Compound	Case	Theory	Remark	Result
Si-site vacancy in the interface region of SiO2 on a 4H-SiC(1-100) substrate	2.8 Å into the 4H-SiC from interface 1, at a site bonded to 4 C, Fermi level at the VBM of 4H-SiC, against Si	HSE06	one site in one model; not checked against measurements	formation energy, charge state -1 9.42 eV; formation energy, charge state -2 11.70 eV; formation energy, charge state -3 14.59 eV; formation energy, charge state -4 18.11 eV
Si vacancy near the interface of pseudomorphic Si on Si0.75Ge0.25(001)	7.6 Å into Si0.75Ge0.25 from interface 1, site bonded to 1 Ge + 3 Si, EF at the Si0.75Ge0.25 VBM, against Si	HSE06	one site in one model; a broken-symmetry spin state; not checked against measurements	formation energy, charge state 0 3.96 eV
Al(CH3)(ads) on (Al,Rh)-terminated RhAl(110) with P preadsorbed at 5.9 nm⁻²	slab cell with a surface area of 1.01 nm²	RPBE//rev-vdW-DF2	the same calculation in rev-vdW-DF2 missed its lab check on clean surfaces; the surface itself rearranges	formation energy (reference species: Al(s), CH4(g), H2(g)) -0.49 eV; coverage-induced change in adsorption energy from the clean surface (positive if weaker) 0.15 eV
atom of hydrogen bound to the silicon-terminated (111) face of NiSi2 already covered with 1.7 PF3 units per square nanometer	slab cell with a surface area of 1.15 nm²	RPBE//rev-vdW-DF2	the same calculation in rev-vdW-DF2 missed its lab check on clean surfaces; an adsorbed state may be short-lived	formation energy with H2(g) as the reference state -0.23 eV; coverage-induced change in adsorption energy from the clean surface (positive if weaker) -0.01 eV
H_i near the interfaces of the Hf0.5Zr0.5O2/SiO2/Si(001) stack	1.7 Å into the amorphous SiO2 from interface 2, the first interface of SiO2 with Hf0.5Zr0.5O2, bonded to 1 O at charge +1, bonded to 2 Hf at charge -1, Fermi level at the VBM of Si, against H2 molecules	HISS	one site in one model; not checked against measurements	formation energy, charge state +1 -0.46 eV; formation energy, charge state 0 2.52 eV
cyclo[CCHCHCHCHCH]/C54-TiSi2(131), Si/Ti termination, axes a < b < c	-	RPBE//rev-vdW-DF2	the same calculation in rev-vdW-DF2 missed its lab check	formation energy w.r.t. CH4(g) + H2(g) 7.29 eV
SiH3SiH2 adsorbed on Si-terminated tetragonal MoSi2(112) precovered with 7.3 O per nm²	1.24 nm² cell	optB88-vdW//rev-vdW-DF2	the same calculation in rev-vdW-DF2 missed its lab check on clean surfaces; the surface itself rearranges; the layer rearranges into a lower form than its reference; may include a further rebuilding of the surface	formation energy w.r.t. SiH4(g) + H2(g) -0.92 eV; coverage-induced change in adsorption energy from the clean surface (positive if weaker) 0.01 eV
Zr(CH3C(CH2)CH3)Cp2Cl adsorbed on Al-terminated D023-ZrAl3(110)	-	r2SCAN+rVV10//rev-vdW-DF2	the same calculation in rev-vdW-DF2 missed its lab check	formation energy (reference phases: Zr(s), CH4(g), HCl(g), H2(g)) 11.36 eV
SiH2CH3 on iPr-dad-precovered Co/Si-terminated CoSi(100) (0.6 iPr-dad/nm²)	1.56 nm² cell, iPr-dad: 1,4-diisopropyl-1,4-diazabutadiene	optB88-vdW//rev-vdW-DF2	the same calculation in rev-vdW-DF2 missed its lab check on clean surfaces	formation energy relative to CH4(g), SiH4(g) and H2(g) -1.03 eV
CHOH* on Mo(321) at an acac precoverage of 1.8 nm⁻²	1.67 nm² cell, acac: acetylacetonate	rev-vdW-DF2	this method missed its lab check on clean surfaces; the layer has a lower arrangement that the search missed	formation energy relative to CH4(g), H2O(g) and H2(g) 1.00 eV
Mo((CH3)3CN)(N(CH3)2)2 adsorbed on Si-terminated Mo5Si3(110)	-	r2SCAN+rVV10//rev-vdW-DF2	the same calculation in rev-vdW-DF2 missed its lab check	formation energy (reference phases: Mo(s), CH4(g), NH3(g), H2(g)) 5.90 eV
Ga vacancy point defect near the junction of GaN(0001) and Al0.5Ga0.5N lattice-coherent with it in the plane	4.1 Å into the Al0.5Ga0.5N from interface 1, the Ga face, (0001), of GaN against Al0.5Ga0.5N, at a site bonded to 4 N, Fermi level at the VBM of GaN, against α-Ga	HISS	one site in one model; a hybrid's energy for a metal is a doubtful reference; not checked against measurements	formation energy, charge state 0 8.08 eV; formation energy, charge state -1 9.75 eV; formation energy, charge state -2 11.98 eV; formation energy, charge state -3 14.61 eV
fluorine interstitial (F_i) in amorphous InGaZnO4	site where it relaxes to a fluoride ion in the -1 charge state, F coordinated to Ga (1.94 Å) and Zn (2.00 Å), Fermi level at the CBM, relative to ½F2	HSE06	a learned potential made the glass; not checked against measurements; one site in one model; includes a lasting rearrangement of the glass	formation energy of the defect in the -1 charge state -3.18 eV
CH2 on the CH3-modified Mo3Si(110) slab (silicon termination, initial CH3 surface density 7.4 per nm²)	slab cell with a surface area of 1.35 nm²	optB88-vdW//rev-vdW-DF2	the same calculation in rev-vdW-DF2 missed its lab check on clean surfaces; the layer rearranges into a lower form than its reference	formation energy w.r.t. CH4(g) + H2(g) 1.56 eV; coverage-induced change in adsorption energy from the clean surface (positive if weaker) 0.69 eV
CCH2CH2C adsorbed on Ir(111) precovered with 3.9 N per nm²	1.03 nm² cell	rev-vdW-DF2	this method missed its lab check on clean surfaces	formation energy w.r.t. CH4(g) + H2(g) 3.43 eV; coverage-induced change in adsorption energy from the clean surface (positive if weaker) 0.81 eV
interstitial H near the interface of pseudomorphic Al0.25Ga0.75As on GaAs(001)	5.7 Å into the GaAs from interface 1, bonded to 1 As + 1 Ga at charge +1, bonded to 1 Ga at charge -1, Fermi level at the VBM of GaAs, against H2 molecules	HSE06	one site in one model; its depth differs with its charge; not checked against measurements	formation energy, charge state -1 2.42 eV